r²SCAN+rVV10 run on K9InSe7 [P21/c] finished: volume = 32.4 Å³/atom
r²SCAN run on InHfF5 [P21/c] finished: volume = 15.0 Å³/atom
r²SCAN+U+rVV10 run on TlCuCrCl6 [C2] finished: volume = 25.7 Å³/atom
r²SCAN run on Ba6Ag5In [Immm] finished: volume = 34.9 Å³/atom
r²SCAN run on HfMnRu2 [Fm-3m] finished: volume = 15.3 Å³/atom
r²SCAN run on Ca3Mg [P63/mmc] finished: volume = 36.8 Å³/atom
r²SCAN run on Sc5PtCu4 [P4/mmm] finished: volume = 17.1 Å³/atom
r²SCAN run on Sr2Ag5Ga5 [Pmmm] finished: volume = 20.3 Å³/atom